First-principles data

A Ta substitutional on Ga (Ta$_{\mathrm{Ga}}$) in zincblende gallium monophosphide (F$\bar{4}$3m, cubic) (M$_{tot}$ = 2 μ_B at q = 0, M$_{tot}$ = 1 μ_B at q = -1) was studied in HISS (remark: the spin is unsure; one charge would lose its carrier to a band; this method missed its lab check), where its transition level above valence band (0/-1) equals 2.54 eV and its transition level below conduction band (0/-1) equals 0.00 eV. The recoil ejection of HfF2 from the surface of ($\bar{1}$11) facet of monoclinic HfO$_{2}$, bare before replacement of O by 2 F at 10.7 nm⁻² (HfF$_{2}$ launched outward along the surface normal with 10.88 eV, all its atoms at one velocity, 4 Hf-F surface bonds, Hf 1.63 Å below the highest atom, 1.31 nm² cell at 0 K, single run, the outgoing fragment being the kicked atoms with any ligands still hanging on, minus any that broke away) was studied in r2SCAN molecular dynamics (remark: may be off, as the trajectory didn't conserve energy well), where its magnetic moment within the departing fragment's atomic spheres (at 179.97 fs) equals 0.00 μB. Within B3LYP-D4/C-PCM, the aqueous reaction of water with the SiO$_{2}$ model cluster Si(OH)$_{3}$-OSi(OH)$_{2}$F that breaks the Si–O bond (associative pathway in pure water, 3 extra explicit H2O) (remark: this method missed its lab check) is found to have a Gibbs energy rise at 25 °C (between the two points that set ωB97M-V's barrier) of 89.7 kJ/mol. C on Si's site at the Si core of the basal 90° Shockley partial in SiC (P63mc) (4H polytype, Burgers vector 1/3⟨1-100⟩, line along ⟨11-20⟩, glide plane (0001), core structure: glide set, with the single-period reconstruction, one defect per 12.3 Å of line) was studied in HSE06 on r2SCAN geometries (remark: not checked against measurements), where its most stable charge state (at the core, Fermi level at mid-gap) equals 0.00 e, its most stable charge state (in the bulk, Fermi level at mid-gap) equals 0.00 e, its transition level above the bulk valence band (+2/+1, at the core) equals 1.16 eV, its transition level above the bulk valence band (+1/0, at the core) equals 1.45 eV and its transition level above the bulk valence band (0/-2, at the core) equals 2.54 eV. the reaction SiH3CH3* → CH3* + SiH3* on Si-terminated MnP-type RhSi(011) (axes b < a < c) precovered with 20.2 Rh per nm² (simulation cell of 1.58 nm² in the surface plane) was studied in harmonic transition-state theory on optB88-vdW//rev-vdW-DF2 (remark: the same calculation in rev-vdW-DF2 missed its lab check on clean surfaces' barriers; it may split as it lands; the path may rise further; only an estimate, as no saddle converged; further bonds break past the saddle), where its log10 of the forward rate constant in s⁻¹ (200 °C) equals 12.1, its log10 of the forward rate constant in s⁻¹ (300 °C) equals 12.1 and its log10 of the forward rate constant in s⁻¹ (400 °C) equals 12.2. Ni diffusion along the coincident-site Rh(111)/Si$_{3}$N$_{4}$(0001) heterointerface (β-Si$_{3}$N$_{4}$) (coincidence-site match of 25:3 surface cells, θ = 30°, Si$_{3}$N$_{4}$ strain 2%, 2%) was studied in DFT-PBEsol (remark: the same calculation in r2SCAN missed its lab check; an idealized interface), where its activation energy including any defect formation (along [-101]) equals 2.86 eV, its activation energy including any defect formation (along [1-21]) equals 2.86 eV, its activation energy in the easiest direction minus the bulk's equals -0.91 eV and its activation energy in the easiest direction minus the bulk's, plus the segregation energy equals -1.29 eV. the reaction Ru(CH2CHCHCH2)(PhEt)* → Ru(CH2CHCHCH)(PhEt)* + H* on Ru(10-15) precovered with 11.8 H per nm² (1.69 nm² cell, PhEt: ethylbenzene) was studied in harmonic transition-state theory on r2SCAN+rVV10//rev-vdW-DF2 (remark: the same calculation in rev-vdW-DF2 missed its lab check on clean surfaces' barriers; an adsorbate's ring lies on the surface, and has nearly left its metal; the barrier may be too low, as DFT didn't follow the whole path; may be too fast, as any rise to the separated fragments isn't counted), where its log10 of the forward rate constant in s⁻¹ (200 °C) equals 6.8, its log10 of the forward rate constant in s⁻¹ (300 °C) equals 7.9 and its log10 of the forward rate constant in s⁻¹ (400 °C) equals 8.7. Within DFT-r2SCAN, O at an interstitial site (O$_{\mathrm{i}}$) in molybdenum monophosphide (MoP) (P$\bar{6}$m2, hexagonal) (O absorbed from O$_{2}$ gas into its preferred site, coordinated to 3 Mo and 6 P) (remark: not checked against measurements) is found to have a solution energy (without zero-point energy) of 0.24 eV and a solution energy (with zero-point energy) of 0.28 eV. a regular Si-O bond near the interface of HfO2/SiO2 on Si0.75Ge0.25(001) strained to Si (1.7 Å into the amorphous SiO2 from interface 1, the upper (001) face of Si0.75Ge0.25 against SiO2, total charge 0, reaction: among the atoms of Si-O + H2O, a step that breaks Hf-O and O-H and forms O-H and Si-O) was studied in HISS (remark: one path at one site in one model; an end point may not be fully relaxed; not checked against measurements), where its reaction energy (final less initial state) equals 2.53 eV. Within r2SCAN+rVV10 on r2SCAN geometries, a-SiO$_{2}$ (1 OH : 6 Si) with a single Rh interstitial (q = -1, E$_{F}$ = E$_{g}$/2 above the VBM, average of the lowest-energy sites of all cells) (remark: not checked against measurements; the glass is a bond-switching model; the glass settled further in some cells) is found to have a solution energy (against bulk Rh) of 4.63 eV and a solution energy (against a free Rh atom) of -1.15 eV. [TeF$_{2}$(OH)$_{3}$]⁻(aq) (distorted square pyramid, spin multiplicity 1) was studied in ωB97M-V/SMD//B3LYP-D4 with no outer waters, where its Wiberg bond order from Te to F equals 0.35, its lowest Wiberg bond order from Te to hydroxide equals 0.59 and its highest Wiberg bond order from Te to hydroxide equals 0.68. Within rev-vdW-DF2, the sublimation K4(OSiMe3)4(s) → K4(OSiMe3)4(g) (molecular crystal, space group F-43c, 2 formula units per primitive cell) (remark: this method missed its lab check on differences between like compounds; this functional's sublimation energies depend on the pseudopotentials) is found to have a static sublimation energy (no vibrations) of 194.4 kJ/mol, a sublimation enthalpy at 298 K of 187.3 kJ/mol, an energy to separate the crystal into unrelaxed molecules of 217.9 kJ/mol and an energy change of a free molecule on relaxing from its shape in the crystal of -23.5 kJ/mol. Within HSE06-D3(BJ)//r2SCAN+rVV10, the reaction N2H4(g) → NH2* + NH2* (dissociative adsorption; NH2 goes to the Ga atom and NH2 to the N atom) at two bonded surface atoms (bare Ga and bare N) on clean GaN (10$\bar{1}$0) (1.32 nm² slab cell) (remark: not checked against measurements) is found to have an adsorption energy before reaction (negative if bound) of -2.11 eV and a reaction energy (from the separated reactants to the product) of -1.96 eV. Within DFT-HSE06, Pd at an interstitial site (Pd$_{\mathrm{i}}$) in B1 magnesium monoxide (in the lowest-lying minimum on its diffusion path) (remark: not checked against measurements) is found to have a lowest principal value of the elastic dipole (positive if it expands the crystal) (charge 0) of 22.5 eV, a middle principal value of the elastic dipole (positive if it expands the crystal) (charge 0) of 35.1 eV and a highest principal value of the elastic dipole (positive if it expands the crystal) (charge 0) of 43.9 eV. A Bi substitutional on Pb (Bi$_{\mathrm{Pb}}$) in rocksalt lead monoselenide was studied in HSE06 + a hydrogenic model with r2SCAN's band mass (remark: spin-orbit coupling matters here, and is left out; this method missed its lab check), where its transition level above valence band (+1/0) equals 0.72 eV and its transition level below conduction band (+1/0) equals 0.00 eV. Within r2SCAN with semicore states, a Ga atom (bonded to 4 O at 1.82 to 1.90 Å) in amorphous multicomponent oxide with In, Ga and Zn cations in a mole ratio of 1:3:2 (pristine, quenched model 6) (remark: such values missed their lab check; a learned potential made the glass) is found to have a quadrupole coupling C_Q of ⁷¹Ga of 17.0 MHz. a shorted capacitor of polar (Pca21) Hf0.5Zr0.5O2 (001) between O-ended RuO2(100) electrodes (8 cation planes thick, ordered alloy, rutile RuO2 strained to fit the film, abrupt single-domain model, polarization counted from cubic fluorite, with 1/2 O removed for each outermost cation at its top interface, polarized toward the top interface, polarity named as it started, at the interface that the polarization points toward) was studied in r2SCAN+rVV10 (remark: not checked against measurements; the film didn't stay uniform, so its phase and any polarization are only the starting ones; the relaxation didn't fully converge; an electrode reconstructed; the film reconstructed here), where its areal density of contacts from the film's O to the electrode's Ru equals 3.8 per nm², its shortest length of contacts from the film's O to the electrode's Ru equals 1.94 Å, its mean length of contacts from the film's O to the electrode's Ru equals 2.00 Å, its areal density of contacts from the film's Zr to the electrode's O equals 7.6 per nm², its shortest length of contacts from the film's Zr to the electrode's O equals 2.05 Å and its mean length of contacts from the film's Zr to the electrode's O equals 2.28 Å. Y migration by the vacancy mechanism in RuTi (Pm-3m) (starting from Y on Ru's site and a vacancy of Ru, whose lowest pair has Y moved to Ti's site) was studied in optB86b-vdW on r2SCAN geometries (remark: not checked against measurements; a structure wasn't relaxed in its final electronic state; may not be converged with the cell's size; the host rearranges differently round the pair and the lone vacancy), where its solute-vacancy binding energy (positive if they attract) equals 1.05 eV. An O atom (in C2H7O3Si; bonded to H and Si; donating an H bond to O) of the adsorbed product of the step O-Si(OMe)3* + H2O → O-Si(OH)(OMe)2* + MeOH (earlier: Si(OMe)4 binds at O-H and loses OMe as MeOH) on non-crystalline SiO$_{2}$ carrying 4.1 OH per nm² of surface (surface coverage 0.69 nm⁻²) was studied in r2SCAN+rVV10 (remark: one small patch, and a learned potential made the glass; the surface is metastable, as it has a lower form; the product may have lower forms), where its bond length O-H equals 0.97 Å, its bond length O-Si equals 1.61 Å, its hydrogen-bond length from H to its acceptor (donated to O) equals 1.86 Å and its height above the adsorbate-free surface's top heavy atom equals 1.1 Å. Within rev-vdW-DF2, the band of the O-H stretch of hydrogen-bonded OH bonded to two Zr (the lower in wavenumber of 2 such; one mode per cell) at the reacting site after the step O-H* + MoO2Cl2 → O-MoO2Cl* + HCl on hydroxylated monoclinic ZrO$_{2}$(001) (bridging OH density 7.5 nm⁻²) (lateral cell size 1.1 nm²) (remark: not checked against measurements; the product may have lower forms) is found to have an infrared intensity (per cell, field normal to the surface) of 1.7 km/mol. the rupture of the silicon–silicon bond in a Si(SiH$_{3}$)F$_{2}$-SiH$_{3}$ cluster representing silicon by two molecules of HF in aqueous medium (1 M pre-complexed etchant, +3 explicit H2O, associative route) was studied in ωB97M-V/C-PCM//B3LYP-D4 (remark: this method missed its lab check), where its Gibbs energy of the reactant complex relative to the separated reactants (25 °C) equals 32.0 kJ/mol. Within DFT-HSE06, the Si-vacancy pair (Si$_{\mathrm{B}}$–V$_{\mathrm{B}}$) in h-boron nitride (at the measured lattice, charge -1, spin 1/2, about C1 symmetry, nucleus: N with 2 B at 1.39 Å, 2.61 Å from the atom with the most spin) is found to have a net p spin on the atom (in its PAW sphere) of 0.185 electrons. a Si dangling bond (backed by three N) with added NH2 near the interface of Si3N4 on the polar faces of Al0.25Ga0.75N (1.0 Å into the amorphous Si3N4 from interface 2, the N face, (000-1), of Al0.25Ga0.75N against Si3N4) was studied in DFT-HSE06 (remark: one site in one model; the site was built around H, so may be tight; a lower structure may be missing; not checked against measurements), where its passivation reaction energy (negative if exothermic) exchanging atoms with N2 molecules and H2 molecules (Fermi level at mid-gap of Al0.25Ga0.75N) equals -1.39 eV and its passivation reaction energy (negative if exothermic) from NH3, releasing 1/2 H2 (Fermi level at mid-gap of Al0.25Ga0.75N) equals -0.28 eV. Pca2₁ Hf$_{0.5}$Zr$_{0.5}$O$_{2}$ with 12.5% Ho on cation sites, compensated by vacancies on 3.12% of O sites (fully relaxed Hf$_{14}$Zr$_{14}$Ho$_{4}$O$_{62}$ supercell, one special quasi-random structure) was studied in DFT-HSE06 (remark: not checked against measurements), where its mean optical permittivity equals 4.42.